r2SCAN+rVV10 gives Zr(NEtMe)4 adsorbed on GaN(0001), with NH2 on three in four of the top Ga atoms and NH3 on the rest (coverage 0.95 per nm², intact) (remark: the slab has an unscreened polarization field) a shortest nonbonded distance from adsorbate H to surface H of 2.12 Å, a largest change in Zr-N bond length on adsorption of 0.035 Å and a largest change in C-C bond length on adsorption of 0.010 Å.